First-principles data

Formula & System & Theory & Remark & Removal energy at the easiest site found, with any ligands taken from the surface [eV] \\
\hline
initially unpassivated 4H-SiC(11-20) with 7.5 nm⁻² adsorbed S & removal of one surface atom as CS2(g), simulation cell with a 1.07 nm² cross-section parallel to the surface & rev-vdW-DF2//r2SCAN+rVV10 & not checked against measurements; an upper bound & 4.25 \\
Ge(111):H with one H on every top-layer Ge atom, plus 3.2 adsorbed H per nm² & removal of one surface atom as GeH2(g), simulation cell with a 1.25 nm² cross-section parallel to the surface & HSE06//r2SCAN+rVV10 & not checked against measurements; a rebuilt layer, which a real surface needn't reach; an upper bound & 2.15 \\